Calculations on cleavage through a sheet of B on N sites in the (10-10) plane of TaN (tantalum nitride) in P-6m2 (WC-type structure, 2.95 B per nm² or 1 per 4 primitive cells of the plane, neutral cell, cut between atomic planes 1.70 Å apart, with N outermost on one side and Ta on the other, with B in the crystal before cleaving) with r²SCAN (remark: r2SCAN probably overstates the clean faces' magnetism) yield a Bader charge of B of -1.33 e, a shortest B-Ta distance of 2.229 Å and an expansion normal to the sheet of 0.06 Å.
Calculations on the B-Mg pair (B(C)–Mg(Si)) in 4H-silicon carbide (4H polytype, charge -1, on the C site with 4 Si at 1.89 Å and the Si site with 4 C at 1.89 to 1.90 Å, atom: B with 3 Si at 1.91 to 1.92 Å and 1 Mg at 2.31 Å, part of the defect) with r²SCAN yield a Bader charge of B (ground state) of -2.04 e.